DFT results

Zn_Hf near the a-HfO2/a-In3GaZn2O8 interface (d = 5.4 Å from interface 1 into a-HfO2, local coordination 6 × O) was studied in HSE (remark: one site in one model; involves a charge at which the stack's own anions bond to each other; this method missed its lab check), where its disproportionation energy U_eff for 2 D^q → D^(q+1) + D^(q−1), q = -1 equals -0.82 eV.

CH3CHCH2 adsorbed on Si-terminated Mo5Si3(110) was studied in rev-vdW-DF2, where its shortest interfacial C–Si bond, adsorbate C to surface Si equals 1.92 angstrom, its d_C–H of the adsorbed species equals 1.10 angstrom and its longest C–C bond in the adsorbed species equals 1.55 angstrom.

the reaction Rh(MeCp)(chd)* → Rh(cyclo[C(CH2)CHCHCHCH])(chd)* + H* on Rh(211) precovered with 11.2 H per nm² (1.78 nm² cell, chd: 1,3-cyclohexadiene) was studied in RPBE//rev-vdW-DF2 (remark: the saddle has no imaginary mode on a rigid slab), where its saddle-point energy with respect to the gaseous reactant equals 1.75 eV and its transition-state destabilization relative to the clean surface, both energies referenced to the gas (positive = less stable) equals 1.24 eV.

tetragonal copper dialuminide (CuAl2) [I4/mcm] (C16-structured) was studied in r²SCAN, where its QTAIM atomic charge of Al at the site neighbouring 4 Cu and 7 Al equals 1.03 e and its Bader charge of Cu at the site neighbouring 2 Cu and 8 Al equals -2.06 e.

Within HISS, V_O + N near the interface of o-Hf0.5Zr0.5O2(100) on amorphous SiO2 (depth into orthorhombic Hf0.5Zr0.5O2 from interface 1: 0.7 Å) (remark: one site in one model; a lower state of another sort isn't counted; the defect moves or rebonds away from this site; includes a wider rearrangement of the stack; its depth differs with its charge; not checked against measurements) is found to have a binding energy (positive if bound) relative to a free N atom (Fermi level at the VBM of orthorhombic Hf0.5Zr0.5O2) of 9.70 eV.

The reaction O-H* + O-Ti(OiPr)3* → (O)2Ti(OiPr)2* + iPrOH (later ligand exchange; following O-H* + Ti(OiPr)4 → O-Ti(OiPr)3* + iPrOH; the grafted Ti is bonded to two O of the surface) on hydroxylated monoclinic-phase HfO2 (-111), OH site density 2.3 per nm² terminal plus 2.3 per nm² bridging (surface cell area 1.31 nm²) was studied in r²SCAN+rVV10, where its zero-point correction to the activation barrier equals -0.08 eV and its zero-point energy correction to the reaction energy to the separated products equals -0.04 eV.

Within r²SCAN, an O atom (bonded to 1 In and 2 Ga; 3.69 Å from the defect) at an O vacancy holding one H (charge -1; as H on metal; the missing O was bonded to 1 In and 2 Ga; nearest metals Ga at 1.8 Å, In at 2.1 Å, Ga at 2.1 Å, Ga at 3.4 Å and Ga at 3.6 Å) in non-crystalline In-Ga oxide of metal composition In:Ga = 1:5 (remark: not checked against measurements; a learned potential made the glass; metals trap two of the electrons, and in HSE06 such forms are almost never as stable as charge +1; without the cell's charged background, about 0.2 eV higher per unit of positive charge; with the core hole its sign may differ) is found to have an initial-state O 1s binding energy relative to the average for oxygen in the defect-free film of -0.49 eV and an initial-state O 1s core-level binding energy shift relative to the same atom in the defect-free structure of -0.03 eV.

Within HSE, the Li_Zn-Mg_Zn complex in monoclinic IGZO (InGaZnO4) [P2/m] (Ga and Zn ordered in rows, charge +1, spin 1, about Cs symmetry, nucleus: Mg with 5 O at 1.97 to 2.17 Å, part of the defect, 4.11 Å from the atom with the most spin) is found to have a ²⁵Mg quadrupolar coupling constant C_Q of -2.24 MHz, an EFG asymmetry parameter η of 0.74 and a spin-up minus spin-down electron count in the atom's Voronoi cell of 0.000 electrons.

Within r²SCAN+rVV10, the reaction Zr-O + HBr → Zr-Br + H-O of one molecule with one Zr-O bond in ZrO2 in non-crystalline form (lowest value found among bonds of this type) (remark: this method missed its lab check on reaction energies; a learned potential made the glass; the search is unsure in glasses with a metal; the attacked bond doesn't fully break) is found to have a ΔE_rxn (vs. free molecule + empty glass, negative = favourable) of -0.49 eV.

Within r²SCAN+rVV10, single Li atom on freestanding 1T-HfSe2 monolayer with two Se vacancies at nearest sites on opposite faces (transition-state structure for through-plane migration across the sheet) is found to have a distance of closest approach between Li and Se atoms of 2.79 angstrom.

the reaction Al(C2H5)3Cl* → Al(C2H5)3* + Cl* on Al-terminated D023-ZrAl3(110) was studied in RPBE//rev-vdW-DF2 (remark: this method puts whole depositions too far uphill), where its Δ_rE for separately adsorbed species equals -0.07 eV.

Within r²SCAN+rVV10//rev-vdW-DF2, Al(Me-amd)(CH3)2 adsorbed on Ni2Al3(10-11) with Al termination (Me-amd: N,N'-dimethylacetamidinate) (remark: the same calculation in rev-vdW-DF2 missed its lab check) is found to have an E_ads (negative if bound) of -2.42 eV and an E_form using solid Al and CH4, NH3 and H2 gases as references of 2.84 eV.

subsurface interstitial O under the Pd(111) surface (the most weakly bound atom of an adsorbed layer of 10.1 O atoms/nm² (6 per cell), with the others left on the surface, most stable site up to 2.15 Å deep) was studied in r²SCAN+rVV10 on rescaled rev-vdW-DF2 geometries (remark: the same calculation in rev-vdW-DF2 missed its lab check on pure metals; a host atom moved far off its site; metastable, as a structure with a displaced host atom lies lower), where its ΔE vs. O(ads) equals -0.15 eV.

An O atom (bonded to 2 In and 2 Zn; 2.91 Å from the defect) at an O vacancy holding one H (charge +1; as H on metal; the missing O was bonded to 1 In and 3 Zn; nearest metals Zn at 1.9 Å, Zn at 2.0 Å, In at 2.3 Å, Zn at 2.6 Å and Zn at 3.4 Å) in non-crystalline In-Zn oxide of metal composition In:Zn = 1:2 was studied in r²SCAN (remark: not checked against measurements; a learned potential made the glass; without the cell's charged background, about 0.2 eV higher per unit of positive charge; with the core hole its sign may differ), where its initial-state O 1s binding energy relative to the average for oxygen in the defect-free film equals 0.35 eV and its initial-state O 1s core-level binding energy shift relative to the same atom in the defect-free structure equals 0.13 eV.

B on Si's site with added H near the interface of nitrided SiO2 on the polar faces of 4H-SiC (3.7 Å into the 4H-SiC from interface 1, the Si face, (0001), of 4H-SiC against nitrided SiO2) was studied in HSE (remark: one site in one model), where its net spin moment of the cell at charge -1 equals 1 μB and its max. Hirshfeld spin per atom (B, q = -1) equals 0.19 μB.

the reaction Mo((CH3)3CN)2(N(CH3)2)2* → Mo((CH3)3CN)(N(CH3)2)2* + (CH3)3CN* on Mo(110) precovered with 2.3 (CH3)3CN per nm² (1.75 nm² surface supercell) was studied in r²SCAN+rVV10//rev-vdW-DF2 (remark: the same calculation in rev-vdW-DF2 missed its lab check on clean surfaces' barriers), where its reaction barrier measured from the adsorbed reactant equals 0.89 eV.

Within RPBE on rescaled PBEsol geometries, the Zn impurity on the (111) surface of cubic copper (Cu) [Fm-3m] (unreconstructed vicinal (332) surface, close-packed B-type steps (triangular microfacet), terrace width 11.7 Å, one Zn per 7.6 Å of step length, relative to Zn substituting for a surface Cu atom at the terrace center) (remark: not checked against measurements; sensitive to the k-mesh) is found to have a site energy E_site of an impurity substituting for a host Cu atom in the step-edge row of -0.05 eV, a site energy for substitution of a top-layer Cu atom at the foot of the step of 0.15 eV, an E_site (solute adatom attached to the step, μ_Cu = E_bulk per atom) of 0.15 eV and a terrace adatom site energy E_site (bulk reference for the extra host Cu atom) of 0.50 eV.

The N_C-O_C complex in 4H-silicon carbide (4H polytype, charge -1, C1 symmetry, local vibrational mode: the 2nd highest of 2, in a phonon gap) was studied in RPBE at r²SCAN's lattice (remark: its lab check passed, but had no case like this), where its harmonic wavenumber equals 647 1/cm.

Re on Hf's site in HfZrO4 [P21] (an ordered alloy) was studied in r²SCAN (remark: the spin is unsure), where its number of unpaired electrons per defect of charge +3 equals 0.0, its number of unpaired electrons per defect of charge +2 equals 1, its number of unpaired electrons per defect of charge +1 equals 2, its number of unpaired electrons per defect of charge 0 equals 3, its number of unpaired electrons per defect of charge -1 equals 2 and its number of unpaired electrons per defect of charge -3 equals 0.0.

Li on Ga's site next to S on O's site in beta-Ga2O3 [C2/m] (charge -2, on the O site with 3 Ga at 1.84 to 1.94 Å and the Ga site with 4 O at 1.84 to 1.87 Å) was studied in r²SCAN, where its avg. Bader charge (3 O sites, 3.9 Å from defect center) equals -1.31 e.

one extra Ag atom in carbon-doped silicon oxide (SiCOH) with a 1:3 methyl-to-Si ratio (q = +1, mean over supercells) was studied in HSE06 on r²SCAN geometries (remark: not checked against measurements; the glass is a bond-switching model), where its energy barrier to migrate 10 Å from the most stable site equals 0.43 eV.

A surface Ta atom (bonded to 5 N, and to N of the adsorbate; 0.6 Å below the adsorbate-free surface's top heavy atom; one of 2 alike) beside intact adsorbed SiH2(NEt2)2 on bare cubic TaN(100), distorted (coverage 0.65 per nm²) was studied in r²SCAN on r²SCAN+rVV10 geometries (remark: the thin slab distorts; the surface is metastable, as it has a lower form), where its ground-state Bader charge of Ta equals 1.81 e and its Q_Bader of Ta (final state, incl. core-hole charge) equals 1.32 e.

Within PBEsol on rescaled r²SCAN geometries, a free-standing 0.57 nm diameter [100] nanowire of W2N [I41/amd] (9 atoms per repeat, as W6N3, 300 K, current along the wire) (remark: not checked against measurements; partly reconstructed from the ideal cut) is found to have a conductance in the ballistic limit (Fermi energy shifted by -0.2 eV) of 1.73 G₀, a conductance in the ballistic limit (Fermi energy shifted by -0.1 eV) of 0.975 G₀, a conductance in the ballistic limit (Fermi energy shifted by +0.1 eV) of 1.32 G₀ and a conductance in the ballistic limit (Fermi energy shifted by +0.2 eV) of 1.01 G₀.

Within rev-vdW-DF2//r²SCAN+rVV10, the reaction H2O(g) → O(surface) + H2(g) on initially unpassivated iridium (111) surface with oxygen adsorbed to an areal density of 1.3 atoms/nm² (surface unit cell of 0.76 nm²) (remark: r2SCAN+rVV10 missed its lab check) is found to have a mean ΔE_rxn from zero up to this coverage of 0.49 eV.